DFT results

We ran DFT-r2SCAN on Sc2Mg3Ag2Au (P-4m2) and found that its spectral width of the indefinite-permittivity range is 0.00 eV and its mean ε2 over 800–2500 nm (interband only, no Drude term) is 36.